First-principles data

At the PET-MAD-S 1.6 (machine-learned potential) level, Hf2ZrN4 [No. 227] shows a Voigt–Reuss–Hill shear modulus of 100.0 GPa, a modulus of elasticity (Hill average) of 261.3 GPa, a single-crystal elastic constant C11 of 326.1 GPa, a single-crystal elastic constant C12 of 173.6 GPa, a single-crystal elastic constant C44 of 120.0 GPa and a maximum phonon frequency at Γ (simulation cell) of 816.7 cm^-1.

At the SevenNet-0 (machine-learned potential) level, Zr3Ti2N5 [No. 12] shows a Voigt–Reuss–Hill shear modulus of 113.8 GPa and a modulus of elasticity (Hill average) of 301.4 GPa.

At the DFT (PBE) level, a neutral C interstitial in β-MoGe2 [I4/mmm] (27-atom cell) shows a N(E) within ~0.4 eV of E_F of 0.273 states/eV per atom.

According to DFT-LDA, the point defect Bi_Te (site 3 of 3) in Mo2SeTe3 [No. 156] (1 in 12) (remark: doubtful: it includes the strain energy of another functional's geometry) has a ΔE_sub of 1.35 eV.